DFT-PBE gives a neutral Li interstitial in ZrPtSi [F-43m] (24-atom cell) (remark: doubtful) a net spin magnetic moment per cell of 0.435 μB and a largest single-site spin moment (m_max) of 0.049 μB.

mBJ predicts that zinc substituting for aluminum (site 1 of 2) in Al2B3P5 [Cm] (1 in 6) (remark: doubtful) has a net spin magnetic moment per cell of 0.064 μB and a largest single-site spin moment (m_max) of 0.011 μB.

DFT (LDA) predicts that a neutral arsenic antisite on the gallium site (site 1 of 6) in AsGa6Sb5 [P3m1] (36-atom cell) (remark: doubtful) has a net spin magnetic moment per cell of 0.140 μB and a largest single-site spin moment (m_max) of 0.014 μB.

DFT-PBE predicts that a neutral Ca vacancy in CaSO4 [P6222] (36-atom cell) has a net spin magnetic moment per cell of 2 μB and a largest single-site spin moment (m_max) of 0.222 μB.